Computed values

compound & case & theory & shortest bond length Ru-H [Å] & longest bond length Ru-H [Å] & shortest bond length Ru-Ru [Å] & longest bond length Ru-Ru [Å] & bond length Ru-Si (to the adsorbate) [Å] \\
\hline
Ru(0001) slab with H adatoms in threefold fcc sites at full monolayer coverage & surface Ru atom (bonded to 3 H and 9 Ru, and to Si of the adsorbate; 0.1 Å above the adsorbate-free surface's top heavy atom) beside intact adsorbed SiH3(NEt2), surface concentration Γ = 0.99 nm⁻² & r2SCAN+rVV10 & 1.87 & 1.93 & 2.65 & 2.75 & 2.90 \\